Calculated properties

* Hf4Pd7Ge6 (space group Im-3m), at 2.5 GPa: optB88-vdW density of states within about 0.4 eV of the Fermi level 0.643 states/eV per atom
* SnCd5Se3TeS2 (space group Cm), constrained to the SnGe5Se3TeS2 lattice: DFT-r2SCAN density of states within about 0.4 eV of the Fermi level 0.073 states/eV per atom
* Hf3Ta4TiSi4 (space group Amm2), (001) plane strained biaxially by -1%: r²SCAN+SOC density of states within about 0.4 eV of the Fermi level 0.506 states/eV per atom
* Cr2OTeBr2 (space group Pmmn), at 1 GPa: DFT-PBEsol density of states within about 0.4 eV of the Fermi level 0.531 states/eV per atom, spin polarisation near the Fermi level 86.09 %, largest spin moment on one atom 3.795 μB
* Mn2Ga2S5 (space group P-3m1), FM spin arrangement: r²SCAN-L density of states within about 0.4 eV of the Fermi level 0.125 states/eV per atom, spin polarisation near the Fermi level 30.18 %, largest spin moment on one atom 4.399 μB
* Ag12CuIn3 (space group P4/mmm), [110] axis strained uniaxially by -2.4%: DFT-PBEsol density of states within about 0.4 eV of the Fermi level 0.304 states/eV per atom, uniaxial stress, positive in tension -3.026 GPa
* TiPtTe4 (space group P-3m1): BEEF-vdW density of states within about 0.4 eV of the Fermi level 0.566 states/eV per atom
* NiZnAs (space group Pmn2_1): DFT-r2SCAN density of states within about 0.4 eV of the Fermi level 0.402 states/eV per atom, energy relative to the F-43m structure 73.90 meV/atom